a-InGaZnO (In:Ga:Zn = 2:3:1), O atom (bonded to 2 In and 2 Ga at 1.85 to 2.38 Å), pristine, quenched model 7 by LAK on r²SCAN geometries (remark: such values missed their lab check; a learned potential made the glass) → ¹⁷O quadrupolar coupling constant C_Q -3.85 MHz
monoclinic O2Zr (P21/c), Nb-for-Zr substitution paired with a F-for-O substitution, charge +1, spin 1/2, on the O site with 3 Zr at a mean 2.09 Å, about C1 symmetry, nucleus: Zr with 7 O at 2.05 to 2.26 Å, 3.4 Å from the atom with the most spin by DD-PBE0 on HSE06 geometries (remark: hardly checked against measurements for such a metal; the isotropic part lacks core polarization) → ⁹¹Zr anisotropic hyperfine coupling constant b (A∥ = a + 2b) -0.63 MHz
bare α-quartz SiO2(0001), dangling bonds closed as Si–O–Si bridges, etch step (*O)3SiF + HF(g) + HF(g) → (*O)2SiF2 + *OH + HF(g) (HF breaking the Si-O back bond, with a second HF as the proton's relay; once the site has reacted with 1 HF), lateral cell size: 1.44 nm² by HSE06-D3(BJ)//r²SCAN+rVV10 with a CCSD(T) cluster correction (remark: not checked against measurements) → total adsorption energy of the two co-adsorbed reactants (negative for exothermic adsorption) -0.60 eV, ΔE (separated reactants → separated products) 0.28 eV, final-state energy relative to the separated reactants (products still adsorbed) 0.00 eV
Ru (P63/mmc), cleavage through a sheet of Pb on Ru sites in the (0001) plane, 3.95 Pb per nm² or 1 per 4 primitive cells of the plane, neutral cell, cut between atomic planes 2.13 Å apart, with Pb on the relaxed surface after cleaving by r2SCAN meta-GGA (remark: r2SCAN probably overstates the clean faces' magnetism) → work function Φ (of the face with Pb) 4.21 eV
non-crystalline Ga-Zn oxide of metal composition Ga:Zn = 2:1, O atom (bonded to 3 Ga; 2.78 Å from the defect) at interstitial H (charge -1; as H on metal; nearest metals Zn at 1.7 Å, Ga at 1.7 Å, Ga at 2.8 Å, Ga at 3.0 Å and Ga at 3.4 Å) by r2SCAN meta-GGA (remark: not checked against measurements; a learned potential made the glass; usually not the lowest form at this charge; without the cell's charged background, about 0.2 eV higher per unit of positive charge; with the core hole its sign may differ) → O 1s binding energy shift without final-state effects, relative to the O average in the defect-free film 0.26 eV, initial-state oxygen 1s core-electron binding energy minus that of the same atom without the defect 0.19 eV
MoOCl3 adsorbed on the Mo(110) surface precovered with 10.7 × 10^14 H atoms/cm², periodic surface cell of 1.12 square nanometres by optB88-vdW//rev-vdW-DF2 (remark: the same calculation in rev-vdW-DF2 missed its lab check on clean surfaces; it may split as it lands; an adsorbed state may be short-lived) → ΔΔE_ads vs. clean surface (positive = weaker binding) 1.04 eV
monoclinic HfO2, W-for-Hf substitution paired with a S-for-O substitution, q = +1, S = 1/2, 4-fold coordinated O site with a mean Hf–O distance of 2.20 Å, approximate C1 symmetry by HSE06 hybrid DFT → N↑ − N↓ summed over all Hf atoms 0.04 electrons, N↑ − N↓ summed over all O atoms 0.18 electrons, N↑ − N↓ summed over all S atoms 0.03 electrons, N↑ − N↓ summed over all W atoms 0.74 electrons
hexafluoroacetylacetone (enol) adsorbed on bare wurtzite ZnO(10-10), coverage 0.75 per nm², reacted: split into C5HO2F6 (on Zn) and H (on O), 1 O-H bond opened by RPBE-D3//r²SCAN+rVV10 (remark: not checked against measurements; other products may be lower) → adsorption energy with surface reaction, referenced to the gas-phase molecule (exothermic negative) -2.23 eV
AlN, H at an interstitial site paired with a B-for-Al substitution, net magnetization 0 μB (q = +1), 1 μB (q = 0) by DD-r²SCAN (remark: one charge is never the lowest (negative U); such values missed their lab check) → emission FWHM at 0 K for electron capture in charge state +1 0.51 eV, free-to-bound emission linewidth at 0 K (hole capture in charge state 0) 0.84 eV
reaction Co(tmeda)Cl2* → Co(CH3N(CH3)CH2CHN(CH3)CH3)Cl2* + H* on Si-terminated CoSi2(111) precovered with 5.4 CH3 per nm², 1.49 nm² cell, tmeda: tetramethylethylenediamine by r²SCAN+rVV10//rev-vdW-DF2 (remark: the same calculation in rev-vdW-DF2 missed its lab check on clean surfaces' barriers; the surface itself rearranges; only an estimate, as no saddle converged) → Ea from the adsorbed reactant 1.51 eV
theta-Al2O3 (C2/m), Mg on Al's site next to Si on Al's site, charge -1, spin 1/2, on the Al site with 4 O at a mean 1.77 Å and the Al site with 6 O at a mean 1.93 Å, about C1 symmetry, nucleus: Al with 4 O at 1.77 to 1.82 Å, 2.56 Å from the atom with the most spin by HSE06 hybrid DFT (remark: this charge is never the stable one; the isotropic part lacks core polarization) → ²⁷Al Fermi contact coupling A_iso 132 MHz, b(²⁷Al) = (A∥ − A_iso)/2 14.5 MHz
one hydrogen atom on free-standing monolayer hexagonal BN with a six-atom pore (one missing hexagon), position: landing site by r²SCAN+rVV10 → distance from the centre plane of the sheet 0.00 Å, net Bader charge of hydrogen 0.47 e, magnetic moment on H within the projector augmented-wave sphere 0.00 μ_B, minimum H(guest)–N(sheet) distance 1.02 Å, maximal single-atom displacement in the host sheet 0.29 Å, net spin moment 1 μ_B
Ir(100) with adsorbed Ir(CH2CHCH2)2(CH2CHCH) by RPBE//rev-vdW-DF2 (remark: the same calculation in rev-vdW-DF2 missed its lab check) → ΔEf (vs. Ir(s), CH4(g), H2(g)) 9.36 eV
α-PbO2-type TiO2 with 3 Ta for Ti and 1 Li for Ti in 16 formula units, lowest arrangement found, stress-free, space group C2 by HSE06 on r²SCAN+rVV10 geometries (remark: not checked against measurements; the α-PbO2-type cell's phonons weren't tested) → calculated band gap 4.33 eV
ZnEt2 adsorbed on Pt(111), with a quarter layer of O in fcc hollows (2×2), coverage 0.94 per nm², intact by rev-vdW-DF2 (remark: not checked against measurements; at best metastable, as a reacted form is lower in r2SCAN+rVV10) → adsorption energy E_ads (negative = exothermic) -0.90 eV
hydroxylated anatase TiO2(001) surface (4.7 terminal OH/nm²), Ti atom (in C11H19O2Ti; bonded to 2 O and 5 C, and to O of the surface) of the adsorbed product of the step O-Ti(C5Me5)(OMe)2* + H2O → O-Ti(C5Me5)(OH)(OMe)* + MeOH (earlier: Ti(C5Me5)(OMe)3 binds at O-H and loses OMe as MeOH), adsorbed at an areal density of 0.78/nm² by r²SCAN ΔSCF on r²SCAN+rVV10 geometries (remark: its lab check passed, but had no case like this; the real surface's full reconstruction is left out; its calibration, in a metal, may not carry over; the product may have lower forms; less sure for a transition metal in a compound) → Ti 2p3/2 binding energy (referenced to the vacuum level of the adsorbate-free surface, calibrated to one measured line) 462.43 eV
aniline adsorbed on bare Si(111), with adatoms and rest atoms (2×2), coverage 0.65 per nm², intact by r²SCAN+rVV10 → closest bonding distance of adsorbate C to surface Si 2.01 Å, largest change in carbon-carbon bond length on adsorption 0.101 Å, largest change in C-H bond length on adsorption 0.013 Å
NTa (P-62m), Si diffusing interstitially by r2SCAN meta-GGA (remark: not checked against measurements) → energy cost of the true interstitial over the most stable form, where it replaces a host atom on its site 2.43 eV
Co (Fm-3m), interstitial N paired with Ti substituting for Co, 108-site cell, d_pair = 1.93 Å, 4 host neighbors in common, CN(N–Co) = 5 by r2SCAN meta-GGA → relaxation volume change ΔV_rel on pairing 0.4 Å3, maximum host-atom displacement 0.14 Å, Ti Bader charge 1.41 e, shortest Ti-Co interatomic distance 2.49 Å, displacement of Ti from the ideal lattice site 0.13 Å, N Bader charge -1.32 e
non-crystalline Ga-Zn oxide of metal composition Ga:Zn = 1:5, O atom (bonded to 1 Ga and 3 Zn; 2.69 Å from the defect) at an O vacancy (charge +2; the missing O was bonded to 1 Ga and 2 Zn; nearest metals Ga at 2.4 Å, Zn at 2.7 Å, Zn at 2.7 Å, Zn at 2.7 Å and Zn at 2.8 Å) by LAK on r²SCAN geometries (remark: such values missed their lab check; a learned potential made the glass) → ¹⁷O quadrupolar coupling constant C_Q -2.34 MHz
diffusion of Mo along the Rh(111)–α-quartz SiO2(0001) coincidence boundary, SiO2 being O-terminated, domain-matched at 13:4 surface unit cells, 13.9° twist, SiO2 carrying strains of -1.5% and -1.5% by r2SCAN meta-GGA (remark: this method missed its lab check; an idealized interface) → vacancy-mediated migration barrier of substitutional Mo on Rh sites along [-101], as an Mo–vacancy pair 2.57 eV, vacancy-mediated migration barrier of substitutional Mo on Rh sites along [1-21], as an Mo–vacancy pair 2.57 eV
Al(CH2CHCH2)Cl2(ads) → Al(CH2CHCH2)Cl(ads) + Cl(ads) on Al-terminated Ni2Al3(10-11) by RPBE//rev-vdW-DF2 (remark: this method puts whole depositions too far uphill) → energy change of the surface reaction, each species adsorbed on its own -0.51 eV
a-InGaZnO (In:Ga:Zn = 2:1:2), Zn atom (bonded to 4 O; 3.92 Å from the defect) at interstitial H (charge -1; as a hydroxyl; nearest metals Zn at 2.4 Å, In at 2.5 Å, Zn at 2.6 Å, Zn at 3.0 Å and In at 3.0 Å) by r2SCAN meta-GGA (remark: such values missed their lab check; a learned potential made the glass; it may ionize in a larger cell; metals trap two of the electrons, and in HSE06 such forms are almost never as stable as charge +1; includes a lasting rearrangement of the glass) → ⁶⁷Zn NQCC (C_Q) 39.0 MHz, η (EFG) 0.25
GaN, Ga-site vacancy paired with a Sn-for-Ga substitution, minimum-energy configuration at every charge state by r2SCAN meta-GGA (remark: not checked against measurements) → P_min (q = 0), lowest principal value of the elastic dipole tensor Pij (P > 0 for expansion) 7.7 eV, P2 (q = 0), elastic dipole tensor eigenvalue with P1 ≤ P2 ≤ P3 (positive for expansion) 9.8 eV, maximum eigenvalue of the elastic dipole tensor Pij for q = 0 (positive = expansive) 11.6 eV